First-principles data

[rev-vdW-DF2] (0001) surface of β-Si3N4 bearing 6.0 NH2 and 6.0 NH per square nanometer, band of the rock of CH3 bonded to Si (the highest in wavenumber of 4 such; 2 modes per cell) at the reacting site after the step N-H* + SiMe3(NMe2) → N-SiMe2(NMe2)* + CH4, lateral cell size 1.5 nm² (remark: such values missed their lab check in r2SCAN+rVV10; the product may have lower forms): ω_harm (intensity-weighted mean) = 829 cm^-1
[r2SCAN-D4//ωB97X-D3(BJ)] gas-phase dissociation GeH2Et → GeHEt + H (remark: not checked against measurements): bond dissociation energy at 0 K = 2.53 eV
[PBE0-D3(BJ)//ωB97X-D3(BJ)] dissociative attachment process e + IrCl(NH2) → Cl + Ir(NH2)⁻ in the gas phase (remark: not checked against measurements; a ground state's spin is unsure): thermochemical threshold at 0 K = 3.00 eV
[rev-vdW-DF2] *CH3OH → *CH2OH + *H on CH2CHCH2*-precovered Mo(110), 2.7 CH2CHCH2* nm⁻², simulation cell of 1.12 nm² in the surface plane: C–H distance in the transition state, breaking bond = 1.52 angstrom, imaginary frequency of the transition state (magnitude, rigid slab) = 1048 cm^-1, net Bader charge on the adsorbate in the activated complex = -0.48 e, zero-point energy contribution to the forward activation barrier = -0.20 eV
[PBE0-D3(BJ)/SMD//B3LYP-D4] the aqueous cleavage of the Si-N bond of Si(NH2)3-NHSi(CH3)3 (a cluster model of SiCN) by H3PO4, 3 further explicit waters, etchant at 1 mol/L, associative path (remark: this method missed its lab check): free energy of the adduct INT4 relative to the isolated reactants at 25 °C = -69.8 kJ mol⁻¹, G(TS5) − G(separated reactants) for H transfer at 25 °C = -64.6 kJ mol⁻¹, G(fifth intermediate, adduct) − G(separated reactants) at 25 °C = -66.8 kJ mol⁻¹, Gibbs energy of the sixth transition state relative to the separated reactants (Si-O forms, 25 °C) = -33.5 kJ/mol, G(Int6, adduct) − G(separated reactants) at 25 °C = -90.9 kJ mol⁻¹, Gibbs energy of the seventh transition state relative to the separated reactants (H transfer, 25 °C) = -62.1 kJ/mol
[DFT (PBEsol)] the Σ9 (221)[1-10] symmetric tilt grain boundary in CsCl-type RuAl (remark: not checked against measurements): excess energy of the grain boundary per unit area = 1.556 J/m2
[LAK on r2SCAN geometries] Ga-Zn-O in the amorphous phase (Ga:Zn at. ratio 1:1), O atom (neighbours Ga at 1.85 Å (which has 4 O), Ga at 1.87 Å (3 O), Ga at 2.00 Å (5 O); 2.74 Å from the defect) at an O vacancy (charge +1; the missing O was bonded to 3 Ga; nearest metals Ga at 1.6 Å, Ga at 1.9 Å, Ga at 2.7 Å, Zn at 3.2 Å and Zn at 3.2 Å) (remark: not checked against measurements; a learned potential made the glass; this form is never the stable one in HSE06): isotropic component of the ¹⁷O hyperfine tensor = -61.1 MHz, smallest-magnitude ¹⁷O A-tensor principal component = -44.8 MHz, principal ¹⁷O hyperfine coupling constant of intermediate magnitude = -45.4 MHz, principal value of A(¹⁷O) with the largest magnitude = -93.1 MHz
[HSE06 on r2SCAN+rVV10 geometries] nitrogen-doped 2H-MoSe2 (P63/mmc) at a doping concentration of 2.0×10²¹ cm⁻³ (6.25% of Se sites), bulk layered material, ordered neutral dopants, lattice constants fixed at pristine r2SCAN+rVV10 values, SOC neglected (remark: not checked against measurements; its carriers are neither clearly free nor bound; the valence band edge is ill-defined): computed centre of gravity of the impurity band in the band gap above the top of the valence band = 0.26 eV, computed onset of the in-gap impurity band (VBM set to zero) = -0.26 eV, computed energy above the VBM of the top of the impurity band in the bandgap = 1.40 eV, fractional occupation of the impurity band in the band gap = 50 %, weight of the in-gap impurity states on the N site = 10 %, weight of the in-gap impurity band on the neighbors of N = 60 %
[DD-r2SCAN] zinc-blende InP, Ga_P center, total magnetic moment 2 μB for q = +2 and 3 μB for q = +1 (remark: one charge is never the lowest (negative U); the same atoms are lower as another defect; the spin is unsure; such values missed their lab check): effective phonon energy ħΩ in charge state +2, along the +2/+1 configuration coordinate = 8 meV, Franck–Condon relaxation energy in charge state +1 after a vertical transition from charge state +2 = 0.60 eV, Huang-Rhys parameter for charge state +1, from the relaxed geometry of charge state +2 = 33, effective phonon energy ħΩ in charge state +1, along the +2/+1 configuration coordinate = 17 meV, emission linewidth at 0 K for electron capture by the +2 charge state = 0.24 eV
[RPBE//rev-vdW-DF2] dissociation of adsorbed CH3CH2OH into adsorbed CH3CHOH and H on Ru(0001) with 1.3 preadsorbed ethylbenzene molecules per nm², 1.59 nm² cell, PhEt: ethylbenzene (remark: the clean surface's cell may differ in width): ΔE_TS relative to the clean surface (gas-phase reference for both) = 0.62 eV
[BEEF-vdW on rescaled rev-vdW-DF2 geometries] one Ag atom filling a monovacancy 4.4 Å beneath the Ir(111) surface (remark: the same calculation in rev-vdW-DF2 missed its lab check on pure metals): formation energy of substitutional Ag on the Ir site (referenced to the elemental solids) = 1.64 eV
[DFT (PBEsol)] hydroxyl-covered wurtzite-type ZnO(0001) with 5.6 bridged OH groups per nm², band of the O-H stretch of OH bonded to three Zn (one mode per cell) at the reacting site after the step O-H* + SiMe3(NMe2) → O-SiMe3* + HNMe2, lateral cell size 1.1 nm² (remark: not checked against measurements; the slab has an unscreened polarization field; the product may have lower forms): absolute IR intensity A per cell (E-field perpendicular to the surface) = 21 km/mol